DFT results

[DFT-PBEsol] Zr2Nb2CN3 (11-20) (No. 160), slab thickness = 4.8 Å: specific surface energy = 2.9 J/m2
[DFT (r2SCAN)] PdAuBi4 (P21/c), (010) surface, 10.2 Å film: specific surface energy = 0.4 J/m2
[r2SCAN+D3(BJ)-ATM] InGa4PAs4 (11-20) (No. 160), slab thickness = 8.1 Å (remark: doubtful: it includes the strain energy of another functional's geometry): specific surface energy = 0.8 J/m2
[HISS+SOC] Ag2TeS3 (010) (No. 9), slab thickness = 17.0 Å (remark: doubtful: it includes the strain energy of another functional's geometry): specific surface energy = 0.3 J/m2
[DFT (r2SCAN)] Sc5Ag4Zn (101) (No. 123), slab thickness = 6.6 Å: specific surface energy = 1.5 J/m2
[DFT-PBEsol] NiAgCu4Al2 (11-20) (No. 160), slab thickness = 4.1 Å: specific surface energy = 1.5 J/m2
[MACE-MPA-0 (machine-learned potential)] Pd6InBi2 (P-62m), (10-10) surface, 6.5 Å film: specific surface energy = 0.9 J/m2
[vdW-DF3-opt2] YAu2 (001) (No. 139), slab thickness = 17.9 Å: specific surface energy = 1.4 J/m2
[MEAM (force field)] VNi5 (110) (No. 12), slab thickness = 6.3 Å: specific surface energy = 2.2 J/m2
[rMS-RPBEl] Cu2InSn (100) (No. 59), slab thickness = 8.1 Å (remark: doubtful: it includes the strain energy of another functional's geometry): specific surface energy = 0.9 J/m2
[DFT-PBEsol] MgAc2O4 (100) (No. 139), slab thickness = 5.9 Å: specific surface energy = 1.3 J/m2
[hybrid DFT (HSE06)] Zr4InC2S (11-20) (No. 187), slab thickness = 6.7 Å (remark: doubtful: it includes the strain energy of another functional's geometry): specific surface energy = 2.2 J/m2
[DFT (LDA)] TaW2Mo2 (R-3m), (10-11) surface, 11.2 Å film (remark: doubtful: it includes the strain energy of another functional's geometry): specific surface energy = 4.2 J/m2
[HISS] PdCu8 (100) (No. 139), slab thickness = 7.6 Å (remark: doubtful: it includes the strain energy of another functional's geometry): specific surface energy = 1.5 J/m2
[MS-PBEl] L12 TaIr3 (Pm-3m), (311) surface, 3.5 Å film (remark: doubtful: it includes the strain energy of another functional's geometry): specific surface energy = 3.5 J/m2
[DFT (LDA)] CoFe (010) (No. 67), slab thickness = 4.0 Å (remark: doubtful: it includes the strain energy of another functional's geometry): specific surface energy = 3.0 J/m2